formula	system	method	remark	Fermi level, counted upwards from the conduction band minimum, at which the ion takes two electrons and parts into a neutral O vacancy and a distant ion (charge +1) [eV]
F on O's site in amorphous In-Ga-Zn oxide (In:Ga:Zn = 2:3:1)	at an O site originally bonded to Ga at 1.95 Å, Ga at 2.12 Å, In at 2.13 Å, In at 2.30 Å	HISS	a learned potential made the glass; not checked against measurements; one site in one model	0.49
substitutional fluorine impurity (F_O) in amorphous InGaZnO4 prepared by melt quenching at 3 K/ps	at an O site originally bonded to Ga at 1.87 Å, Zn at 2.06 Å, In at 2.12 Å	HISS	a learned potential made the glass; not checked against measurements; one site in one model; includes a lasting rearrangement of the glass	0.25
fluorine substituting for oxygen in amorphous indium zinc oxide with In:Zn = 1:2	at an O site originally bonded to Zn at 1.88 Å, Zn at 1.92 Å, Zn at 1.94 Å, Zn at 2.12 Å	r2SCAN	a learned potential made the glass; not checked against measurements; one site in one model	0.84